Relaxed structures from a DFT study of the reaction Si3H8* → SiH3SiH2* + SiH3* on Ni/Si-terminated NiSi(111) precovered with 6.9 Cl per nm²

They can include metastable forms and reference structures, such as a clean host or a free molecule. Learned potentials proposed many of the starting structures, and made any amorphous part.

A slab (Cl8Ni42Si48), relaxed in rev-vdW-DF2 with the first 51 atoms held:
98
Lattice="12.2077 0 0 -3.6401 9.4845 0 0 0 27.5" pbc="T T F"
Si 10.925 0.632 6
Si 5.643 3.794 6
Si 0.36 6.955 6
Ni 10.224 2.833 6.214
Ni 4.942 5.995 6.214
Ni -0.341 9.156 6.214
Si 5.426 0.475 6.349
Si 0.144 3.637 6.349
Si 7.069 6.798 6.349
Si 1.746 1.488 6.425
Si 8.671 4.65 6.425
Si 3.389 7.811 6.425
Ni 3.874 2.291 6.56
Ni -1.409 5.453 6.56
Ni 5.516 8.614 6.56
Si 8.455 1.331 6.774
Si 3.172 4.492 6.774
Si -2.11 7.654 6.774
Ni 6.365 2.25 7.511
Ni 1.083 5.412 7.511
Ni 8.008 8.573 7.511
Ni -0.119 1.743 7.78
Ni 6.806 4.905 7.78
Ni 1.523 8.066 7.78
Si 9.998 2.662 8.517
Si 4.716 5.824 8.517
Si -0.567 8.985 8.517
Ni 2.372 1.702 8.731
Ni 9.297 4.863 8.731
Ni 4.015 8.025 8.731
Si 6.102 0.357 8.942
Si 4.499 2.505 8.866
Si 0.82 3.518 8.942
Si -0.783 5.667 8.866
Si 7.745 6.68 8.942
Si 6.142 8.828 8.866
Ni 8.229 1.16 9.077
Ni 2.947 4.321 9.077
Ni -2.336 7.483 9.077
Si 0.603 0.2 9.291
Si 7.528 3.361 9.291
Si 2.246 6.522 9.291
Ni 10.721 1.119 10.028
Ni 5.438 4.28 10.028
Ni 0.156 7.441 10.028
Ni 4.236 0.612 10.296
Ni -1.046 3.773 10.296
Ni 5.879 6.934 10.296
Si 2.147 1.531 11.033
Si 9.072 4.692 11.033
Si 3.789 7.854 11.033
Ni 1.44 3.745 11.187
Ni 8.367 6.929 11.229
Ni 6.703 0.589 11.272
Si 8.848 1.392 11.416
Si 5.157 2.398 11.396
Si 3.573 4.53 11.418
Si -1.705 7.703 11.418
Si 6.795 8.729 11.4
Si -0.123 5.556 11.457
Ni 2.036 6.324 11.538
Ni 0.388 0.052 11.585
Ni 7.318 3.212 11.574
Si -0.318 2.249 11.764
Si 6.621 5.407 11.763
Si 1.311 8.535 11.777
Ni 4.441 6.254 12.727
Ni -0.872 9.435 12.749
Ni 3.284 2.628 12.832
Ni 9.699 3.108 12.78
Ni 4.94 8.953 12.831
Ni -1.99 5.789 12.863
Si 1.288 3.534 13.533
Si 6.553 0.247 13.636
Ni 5.766 2.465 13.555
Ni 0.497 5.722 13.641
Si 8.215 6.665 13.572
Ni 7.368 8.818 13.58
Ni -0.479 1.886 13.907
Ni 6.446 5.051 13.92
Si 2.547 6.612 13.873
Ni 1.08 8.26 13.95
Si 7.813 3.165 14.012
Si -2.766 9.451 13.996
Si 4.287 4.253 14.095
Si 9.547 1.101 14.156
Si -1.062 7.421 14.204
Si 4.182 1.016 14.266
Si -1.063 4.155 14.28
Si 5.807 7.304 14.273
Cl 0.669 1.129 15.853
Cl 7.535 4.261 15.907
Cl 3.679 4.379 16.105
Cl 9.114 1.166 16.217
Cl 4.061 0.972 16.338
Cl -1.23 4.156 16.345
Cl 5.463 7.329 16.315
Cl -1.512 7.491 16.265
